Calculated properties

Crystal  Theory  Conduction band offset of AlAs with respect to In0.3125Ga0.6875As [eV]  Valence band offset of In0.3125Ga0.6875As with respect to AlAs [eV]  Calculated bandgap of In0.3125Ga0.6875As [eV]  Calculated bandgap of AlAs [eV]
In0.3125Ga0.6875As/AlAs on GaAs(110)  HSE06 + spin-orbit coupling  0.331  0.736  0.901  1.969